Crystal, System, Theory, Remark, Result
an O vacancy holding one H in amorphous In-Sn oxide (In:Sn = 1:1), "Fermi level at the conduction band minimum, against ½O2 and ½H2", hybrid DFT (HSE06), "a learned potential made the glass; not checked against measurements; some of its traps are shallow in r2SCAN, and may ionise in a larger cell; at some sites another trap is over 1 eV lower", standard deviation over sites of the formation energy (charge -1) 0.82 eV
interstitial H in amorphous In-Ga-Sn-O with an In:Ga:Sn atomic ratio of 4:1:1, "E_F at the CBM, referenced to ½H2", HISS, a learned potential made the glass; not checked against measurements, "standard deviation over sites of the formation energy (charge +1) 0.29 eV; standard deviation over sites of the formation energy (charge -1, counting only the hydride at -1) 0.41 eV"
"O_i defect in amorphous In-Ga oxide, cation ratio In:Ga = 1:2", "E_F at the CBM, referenced to ½O2", DFT (r2SCAN), "a learned potential made the glass; not checked against measurements, and a related check on crystals missed", standard deviation over sites of the formation energy (charge -2) 0.28 eV
an O vacancy holding one H in amorphous In-Si oxide (In:Si = 14:1), "Fermi level at the conduction band minimum, against ½O2 and ½H2", DFT (r2SCAN), a learned potential made the glass; not checked against measurements, standard deviation over sites of the formation energy (charge +1) 0.47 eV
chlorine substituting for oxygen in amorphous gallium zinc oxide with Ga:Zn = 1:2, "E_F at the CBM, chemical potentials referenced to ½Cl2 and ½O2", DD-PBE0, "a learned potential made the glass; not checked against measurements; some of its traps are shallow in r2SCAN, and may ionise in a larger cell", standard deviation over sites of the formation energy (charge -1) 0.60 eV
oxygen vacancy (V_O) in amorphous indium tin zinc oxide with In:Sn:Zn = 3:1:2, "E_F at the CBM, referenced to ½O2", hybrid DFT (HSE06), a learned potential made the glass; not checked against measurements, standard deviation over sites of the formation energy (charge +2) 0.53 eV
H interstitial in amorphous In-Ga-Sn-Zn-O with atomic ratio In:Ga:Sn:Zn = 2:1:1:2, "E_F at the CBM, referenced to ½H2", DD-PBE0, a learned potential made the glass; not checked against measurements, "standard deviation over sites of the formation energy (charge +1) 0.23 eV; standard deviation over sites of the formation energy (charge -1, counting only the hydride at -1) 0.30 eV"
"H_i defect in amorphous In-Sb oxide, cation ratio In:Sb = 5:1", "E_F at the CBM, referenced to ½H2", HSE06 (relaxed in HSE06), a learned potential made the glass; not checked against measurements, "standard deviation over sites of the formation energy (charge +1) 0.30 eV; standard deviation over sites of the formation energy (charge -1, counting only the hydride at -1) 0.20 eV"